First-principles data

MnNiS4 in Imma
functional: HISS
remark: not the ground state
mean density of states in a window of roughly ±0.4 eV centred on E_F: 0.091 states/eV per atom
spin polarisation in the vicinity of the Fermi level: 98.57 %
maximum spin magnetic moment on a single atom: 3.566 μ_B